First-principles data

DFT-r2SCAN gives rhombohedral V2CAl [R-3m, rhombohedral] (at the lattice parameters of V2CSn) a density of states within about 0.2 eV of the Fermi level of 0.879 states/eV per atom, a mean Fermi velocity of 2.697 10⁵ m/s, a Drude plasma energy (mean over directions) of 3.936 eV, a Drude plasma energy (in the basal plane) of 3.983 eV, a Drude plasma energy (along c) of 3.840 eV and a resistivity times mean free path, ρλ (mean over directions) of 10.56 10⁻¹⁶ Ω m².

PET-OMat-S (machine-learned potential) gives monoclinic SnHgAgCuSe2Te2 [C2, monoclinic] (+1.6% biaxial strain parallel to (010)) a volume of 30.3 Å³/atom.

DFT-PBEsol gives tetragonal NiPd2Sc3 [P4/mmm, tetragonal] a lowest optical phonon at the zone centre (negative if imaginary) of 78.60 cm⁻¹.

HISS gives TiTa2AlC2 [P63/mmc] (on the lattice of TiMo2AlC2) a density of states within about 0.4 eV of the Fermi level of 0.209 states/eV per atom.

HISS predicts that tetragonal RuCrTa2 [P4/mmm, tetragonal] has a volume of 15.0 Å³/atom.

DFT-HSE06 gives monoclinic Sn2CdI3Br3 [Cm, monoclinic] a mean electron mass of 0.42 m_e.

MACE-MPA-0 (machine-learned potential) predicts that tetragonal Co2WVSb2 [P-4m2, tetragonal] has a shear modulus (Hill average) of 49.84 GPa, a Young's modulus (Hill average) of 134.9 GPa, an elastic constant C11 of 217.9 GPa, an elastic constant C12 of 135.6 GPa, an elastic constant C13 of 109.6 GPa and an elastic constant C33 of 235.2 GPa.

BEEF-vdW predicts that rhombohedral VTa2TiC3 [R3m, rhombohedral] has an energy of formation of -0.60 eV/atom.